With HSE06, we obtain for CdAl4P4S in #8 a calculated electronic band gap of 2.47 eV.